According to r2SCAN, AsCuV [No. 129] has an enthalpy of formation of -0.30 eV atom⁻¹. According to HSE06, La2PtS [No. 166] has an enthalpy of formation of -1.73 eV atom⁻¹. According to HSE06, TiVSi2 [Immm] (remark: doubtful: it includes the strain energy of another functional's geometry) has an enthalpy of formation of -0.49 eV atom⁻¹. At the HSE06 level, Cd6SeTe5 [No. 115] (remark: doubtful: it includes the strain energy of another functional's geometry) shows an enthalpy of formation of -0.60 eV atom⁻¹. According to r2SCAN, cubic Hf3N4 [No. 220] has an enthalpy of formation of -1.79 eV atom⁻¹. According to SCAN, Ga2Pt3Sr [No. 191] has an enthalpy of formation of -1.02 eV atom⁻¹. According to r²SCAN-L, Nb4B2SnGe [P-6m2] has an enthalpy of formation of -0.48 eV atom⁻¹. According to r²SCAN+SOC, AlCu2SiZn4 [No. 187] has an enthalpy of formation of 0.07 eV atom⁻¹. According to r²SCAN+D3(BJ), In2GaAl3Sb6 [P31m] (remark: doubtful: it includes the strain energy of another functional's geometry) has an enthalpy of formation of -0.20 eV atom⁻¹. According to r²SCAN+D3(BJ)-ATM, Ba2BiCs2Sb [No. 115] has an enthalpy of formation of -0.81 eV atom⁻¹. At the PBEsol level, CN2Ta3Zr3 [No. 156] shows an enthalpy of formation of -0.97 eV atom⁻¹. According to PBEsol, CdInSbSe [R3m] has an enthalpy of formation of -0.29 eV atom⁻¹. According to r2SCAN, ordered Ba0.5Ca0.5F [No. 166] has an enthalpy of formation of -3.12 eV atom⁻¹. At the r²SCAN+rVV10+SOC level, Pt3Pd6Tl2Cd [C2/m] (remark: doubtful: it includes the strain energy of another functional's geometry) shows an enthalpy of formation of -0.20 eV atom⁻¹. At the PET-OMat-S (machine-learned potential) level, GaPd2Si [No. 123] shows an enthalpy of formation of -0.44 eV atom⁻¹. According to PET-OMat-S (machine-learned potential), AgAu2Ga [No. 139] (remark: doubtful: it relaxed to a cell whose proportions differ from the given one's by over 8%) has an enthalpy of formation of -0.10 eV atom⁻¹.